crystal & symmetry & case & method & remark & result & experimental value \\
\hline
zinc-blende boron phosphide & - & V$_{\mathrm{B}}$ center & HSE06 & further charges may be stable & ZPL position for electron capture by a center of charge 0 1.13 eV; relaxation energy for electron capture in charge state 0 0.14 eV; average phonon energy for electron capture in charge state 0 73 meV; luminescence peak if a centre of charge 0 captures an electron radiatively 0.99 eV; full width at half maximum of the emission band at 300 K for electron capture at charge 0 0.25 eV & - \\
RbHgNpTe3 & Cmcm & - & r2SCAN+rVV10 & - & electric field gradient V$_{zz}$ at Hg -13.9 ×10²¹ V/m²; quadrupole asymmetry parameter for mercury 0.51 & - \\
Rb$_2$Na$_3$ReO$_6$ & C2/m & Rb$_{\mathrm{i}}$ center & r2SCAN with HSE06 band edges & further charges may be stable & zero-phonon transition energy for hole capture by the q = 0 defect 2.54 eV; Franck-Condon shift d$_{FC}$ for capture of a hole by a center of charge 0 0.74 eV; mean phonon energy of the q → q + 1 hole-capture transition with q = 0 75 meV; lower bound on the Huang–Rhys factor S for hole capture in charge state 0 9.8; classical activation energy for non-radiative capture of a hole by the defect with charge 0 1.10 eV; emission maximum assuming radiative hole capture by a center of charge 0 1.80 eV & - \\
ZnMn2Se4 & Fd-3m & - & r²SCAN & - & a* value 5; b* value -7 & - \\
orthorhombic zinc silicon nitride & - & - & r²SCAN & - & refractive index for light polarized along the a axis 2.169; refractive index for polarisation parallel to the b-axis 2.198; refractive index n$_c$ (E ∥ c) 2.209 & ZnSiN2 (Pna21): refractive index 2.18 (film, at 676.4 nm, in the basal plane, TM guided mode, assumed to be n_y), refractive index 2.205 (film, at 676.4 nm, along c, TE max guided mode, assumed to be n_z) \\
Ni2O(SO4) & C2/m & at 300 K & r2SCAN+U & - & lattice thermal conductivity along the b axis 2.5 W/mK & - \\
Ti$_3$O$_3$N$_2$ & Cmcm & Ti$_{\mathrm{i}}$ center, in equilibrium with the phases into which the crystal would decompose & r2SCAN with HSE06 band edges & further charges may be stable & defect formation energy with E$_F$ halfway between the VBM and CBM -0.51 eV & - \\
HgMnIO$_6$ & C2 & - & r²SCAN & - & maximum manganese nuclear quadrupole resonance (NQR) frequency 11.9 MHz & - \\
K$_3$PuO$_4$(OH)$_2$·2H$_2$O & P2$_1$/c & at 300 K & r²SCAN & - & lattice component of thermal conductivity (κ$_l$) 1.0 W/mK; isotopically pure lattice thermal conductivity 1.0 W/mK; heat-capacity-weighted anharmonic linewidth (% of frequency) 4.6 & - \\
GdOI & P4/nmm & - & r2SCAN + SOC & - & orbital moment μ$_L$ of Gd for spins parallel to the c axis 0.019 μB; orbital moment of Gd for a-axis magnetisation 0.016 μB & - \\
FeCo3Ir & C2/m & - & r²SCAN & - & electric field gradient V$_{zz}$ at Ir 1.10 ×10²¹ V/m²; quadrupole asymmetry parameter for iridium 0.98; Ir quadrupolar coupling constant C$_Q$ (absolute value) 21.8 MHz; maximum iridium nuclear quadrupole resonance (NQR) frequency 12.5 MHz & - \\
LaYCu$_2$O$_2$Te$_2$ & P4mm & - & r2SCAN + SOC & - & intrinsic S at T = 600 K (DOS scattering model) 663 uV/K & - \\
C6H8CoO4 & C2/c & - & r2SCAN+rVV10 & - & average Co Bader charge 1.43 e; average H Bader charge 0.03 e; average C Bader charge 0.56 e; average O Bader charge -1.26 e & - \\
ScCo$_2$IrB & P4/mmm & - & r2SCAN + SOC & - & anisotropy constant K 0.20 MJ/m³; magnetocrystalline energy 0.039 meV per magnetic atom & - \\
alpha-quartz-type aluminum phosphate & - & at 600 K & r²SCAN & - & 50% thermal conductivity accumulation frequency at 100 nm grain size 85 cm-1; 90% thermal conductivity accumulation frequency at 100 nm grain size 346 cm-1 & - \\
La$_2$Ga & Immm & - & r²SCAN & - & E_above_hull 64 meV per atom; atomisation energy per atom 4.00 eV per atom; DOS at E$_F$ 0.81 per eV per atom; γ$_{band}$ 5.70 mJ/(mol K²); theoretical density 6.51 g/cm3 & - \\